Calculated properties

compound & case & method & remark & core-level In 3d5/2 binding-energy shift (relative to the substrate's own line) [eV] \\
\hline
amorphous InGaZnO4 with 6.9 OH groups/nm² & In atom (bonded to 2 O of the surface) of intact adsorbed InCp, coverage 0.86 per nm² & PBEsol ΔSCF on r2SCAN+rVV10 geometries & its lab check passed, but had no case like this; one small patch, and a learned potential made the glass; the surface is metastable, as it has a lower form; partly dissociated, with a bond stretched by over 18% & 0.64 \\